Simulation summary

amorphous multicomponent oxide with In, Ga and Zn cations in a mole ratio of 1:4:1, O atom (bonded to 1 In and 2 Ga at 1.82 to 2.12 Å), no defects, quench #3 | LAK on r2SCAN geometries (remark: such values missed their lab check; a learned potential made the glass) | C_Q (e²qQ/h) of ¹⁷O 4.62 MHz
amorphous In-Zn mixed oxide with a molar In-to-Zn ratio of 5:1, O atom (bonded to 1 In and 3 Zn at 1.94 to 2.10 Å), no defects, quench #6 | r2SCAN with semicore states (remark: such values missed their lab check; a learned potential made the glass) | C_Q (e²qQ/h) of ¹⁷O 1.45 MHz
amorphous In-Ga mixed oxide with a molar In-to-Ga ratio of 1:2, O atom (bonded to 3 Ga; 2.58 Å from the defect) at an O vacancy (charge +2; the missing O was bonded to 1 In and 2 Ga; nearest metals Ga at 2.0 Å, Ga at 2.3 Å, In at 2.5 Å, Ga at 2.9 Å and Ga at 3.1 Å) | DFT (r2SCAN) (remark: such values missed their lab check; a learned potential made the glass) | C_Q (e²qQ/h) of ¹⁷O 5.84 MHz | asymmetry parameter of the nuclear quadrupole interaction 0.25
amorphous In-Zn oxide (In:Zn = 1:1), O atom (bonded to 3 In and 1 Zn; 2.70 Å from the defect) at an O vacancy holding two H (charge 0; as two H on metals; the missing O was bonded to 3 In and 1 Zn; nearest metals Zn at 1.9 Å, In at 2.1 Å, In at 2.2 Å, In at 2.8 Å and In at 3.0 Å) | LAK on r2SCAN geometries (remark: such values missed their lab check; a learned potential made the glass) | C_Q (e²qQ/h) of ¹⁷O -2.15 MHz